DFT results

Within PBEsol, GeO8Ti3 [P-4m2] is found to have a lowest optical phonon frequency at Γ (imaginary shown as negative) of 66.33 cm-1, an average κ_L at 300 K of 9.081 W/m-K, an in-plane (⊥ c) lattice thermal conductivity at 300 K of 11.18 W/m-K, a lattice thermal conductivity κ_L along c at 300 K of 4.886 W/m-K and an average κ_L at 300 K (isotopically pure) of 9.136 W/m-K. Ag3In2La [Cmmm] was studied in PBEsol, where its lowest optical phonon frequency at Γ (imaginary shown as negative) equals 17.57 cm-1, its electron-phonon coupling constant λ equals 0.472 and its 300 K electron mean free path equals 7.365 nm. Mo2RhTi3 [P4/mmm] was studied in r²SCAN, where its lowest optical phonon frequency at Γ (imaginary shown as negative) equals 78.40 cm-1. Ni5Pt [Cmmm] (cell parameters taken from CoNi5) was studied in PET-OMat-S (machine-learned potential), where its lowest optical phonon frequency at Γ (imaginary shown as negative) equals 158.5 cm-1. Within PBE0, ordered Ga0.5Al0.5BP2 [Pm] (under biaxial strain of -2.4% in the (100) plane) is found to have a lowest optical phonon frequency at Γ (imaginary shown as negative) of 87.65 cm-1. Within r²SCAN, In3AlSbAs3 [Pmm2] is found to have a lowest optical phonon frequency at Γ (imaginary shown as negative) of 52.16 cm-1. In12Mn [Im-3] was studied in PBEsol, where its lowest optical phonon frequency at Γ (imaginary shown as negative) equals 45.19 cm-1. Within r²SCAN, BaPd2Sn2 [C2/m] (+2.4% uniaxial strain along [100]) is found to have a lowest optical phonon frequency at Γ (imaginary shown as negative) of 52.96 cm-1. CNRb [Pmmn] was studied in r²SCAN, where its lowest optical phonon frequency at Γ (imaginary shown as negative) equals 37.99 cm-1, its relative permittivity ε_r (electronic contribution, averaged over directions) equals 2.017 and its mean long-wavelength refractive index equals 1.420. Within HSE06, Co6Ge2Si [P-62m] (remark: doubtful: the run may have ended in a false, metastable or unconverged electronic or spin state) is found to have a lowest optical phonon frequency at Γ (imaginary shown as negative) of -377.5 cm-1. Within r²SCAN, MgTe6Zn5 [P3m1] is found to have a lowest optical phonon frequency at Γ (imaginary shown as negative) of 23.93 cm-1, an average κ_L at 300 K of 11.81 W/m-K, an in-plane (⊥ c) lattice thermal conductivity at 300 K of 12.92 W/m-K and an average κ_L at 300 K (isotopically pure) of 12.21 W/m-K. Within PET-OMAD-S (machine-learned potential), AgCdHfPd [F-43m] is found to have a lowest optical phonon frequency at Γ (imaginary shown as negative) of 104.2 cm-1. Y2S3 (yttrium sesquisulfide) [Fddd] was studied in MACE-MPA-0 (machine-learned potential), where its lowest optical phonon frequency at Γ (imaginary shown as negative) equals 51.87 cm-1. Within PET-OMAD-S+D3(BJ) (machine-learned potential), NaPt2Se3 [R-3m] (remark: doubtful: it relaxed to a cell whose proportions differ from the given one's by over 8%) is found to have a lowest optical phonon frequency at Γ (imaginary shown as negative) of 62.12 cm-1. Within PBEsol, A15 AuV3 (under biaxial strain of +2.4% in the (001) plane) is found to have a lowest optical phonon frequency at Γ (imaginary shown as negative) of 68.66 cm-1. Within rev-vdW-DF2, HfS2Sn [R-3m] is found to have a lowest optical phonon frequency at Γ (imaginary shown as negative) of 27.33 cm-1. WCo3Si4 [R3] was studied in GFN1-xTB (tight binding), where its lowest optical phonon frequency at Γ (imaginary shown as negative) equals 88.27 cm-1. Within HSE06, Ti2GaN [R-3m] (+0.75% shear strain between [1-100] and [0001]) is found to have a lowest optical phonon frequency at Γ (imaginary shown as negative) of 130.5 cm-1. orthorhombic caesium lead bromide (under uniaxial strain of +0.8% in the [010] direction) was studied in PBEsol, where its lowest optical phonon frequency at Γ (imaginary shown as negative) equals 18.70 cm-1, its relative permittivity ε_r (electronic contribution, averaged over directions) equals 4.084 and its mean long-wavelength refractive index equals 2.021. Within HSE06, TiRu2 [P-6m2] is found to have a lowest optical phonon frequency at Γ (imaginary shown as negative) of -66.97 cm-1. MgIn2ZrN4 [I-42m] was studied in PBEsol, where its lowest optical phonon frequency at Γ (imaginary shown as negative) equals 128.2 cm-1, its relative permittivity ε_r (electronic contribution, averaged over directions) equals 6.708, its mean long-wavelength refractive index equals 2.590 and its double refraction (n_e − n_o) equals 0.037. Within r²SCAN, BGa2InSb4 [R3m] is found to have a lowest optical phonon frequency at Γ (imaginary shown as negative) of 33.00 cm-1. Within MACE-MPA-0 (machine-learned potential), MgPb4S4Se [R-3m] is found to have a lowest optical phonon frequency at Γ (imaginary shown as negative) of 26.61 cm-1. Within PBEsol, Al4As4InN [R3m] is found to have a lowest optical phonon frequency at Γ (imaginary shown as negative) of 43.02 cm-1. Within HSE06, MgRuY2 [P4/mmm] is found to have a lowest optical phonon frequency at Γ (imaginary shown as negative) of 89.91 cm-1. Within r²SCAN+rVV10, HfSe2Te2W [P-6m2] is found to have a lowest optical phonon frequency at Γ (imaginary shown as negative) of 18.27 cm-1. hcp elemental ruthenium [P6_3/mmc] was studied in HSE06, where its lowest optical phonon frequency at Γ (imaginary shown as negative) equals 210.3 cm-1. BaCo2Ge2 [I4/mmm] (cell parameters taken from CaCo2Ge2) was studied in r²SCAN, where its lowest optical phonon frequency at Γ (imaginary shown as negative) equals 159.8 cm-1. Al2AsCuS2 [I-4m2] (cell parameters taken from CuAl2AsSe2) was studied in r²SCAN, where its lowest optical phonon frequency at Γ (imaginary shown as negative) equals 67.82 cm-1. Within HSE06, MgRhZr2 [P4mm] (under uniaxial strain of +0.5% in the [110] direction) is found to have a lowest optical phonon frequency at Γ (imaginary shown as negative) of 126.5 cm-1. Experiment gives Bi2O3 (monoclinic, P21/c) a refractive index of 2.45 (at 589 nm, only one index listed). tetragonal β-bismuth trioxide was studied in PBEsol, where its lowest optical phonon frequency at Γ (imaginary shown as negative) equals 27.07 cm-1, its relative permittivity ε_r (electronic contribution, averaged over directions) equals 6.722, its mean long-wavelength refractive index equals 2.593 and its double refraction (n_e − n_o) equals 0.051. NbWRu6Si4 [I4/mmm] (+0.5% uniaxial strain along [001]) was studied in PET-OMAD-S (machine-learned potential), where its lowest optical phonon frequency at Γ (imaginary shown as negative) equals 54.37 cm-1.